Calculated properties

Crystal & Functional & Drive-in [nm] & Sheet resistance [Ω/sq] & Slope at the junction [nm/decade] & Active dopant at the surface [10¹⁹ cm⁻³] \\
\hline
20 nm Si layer doped with 1×10²¹ cm⁻³ P on a substrate doped with 1×10¹⁷ cm⁻³ B after annealing at 1250 °C for 0.008 s & VASP (r2SCAN) with the Fermi model & 25.7 & 153 & 1.64 & 33.8 \\